Calculated properties

## KH2NiPO5 (Pmn21), (100) surface, 5.5 Å film
HISS results
net spin moment: 0.20 μB per atom

## Pt3Pd2Zn4 (P-3m1), (10-11) surface, 10.1 Å film
PBEsol results
E_surf: 1.68 J/m²

## W2AlGaSe8 (Cm)
PBEsol results
formation energy: -0.38 eV per atom

## Ag2SiS3 (Cmc2_1), Sn at the Si position, substituted fraction x = 1/6
DD-r²SCANH results
calculated largest energy gap near the Fermi level: 2.344 eV
calculated energy gap between occupied and unoccupied states: 2.344 eV

## Mn4GaAl5 (C2/m)
MACE-MPA-0 (machine-learned potential) results
G_Hill: 62.94 GPa
Hill Young's modulus EH: 154.3 GPa
νH: 0.226
longitudinal sound speed in the polycrystalline material: 6.107 km s⁻¹
polycrystalline shear wave velocity: 3.635 km s⁻¹
Debye temperature from elastic wave velocities: 488.1 K

## Zn2BiVO6 (P-1), Cd at the Bi position, substituted fraction x = 1/4
vdW-DF-cx results
total magnetization of the cell: 0.999 μB
highest spin moment of any atom: 0.664 μB

## In2Al2AsSb3 (P3m1), (11-20) slab, 11.0 Å thick layer
LDA results
IP: 4.92 eV

## Ti5Zn2Al (I4/mmm), (100) surface, 9.9 Å film
PBEsol results
electron work function: 3.99 eV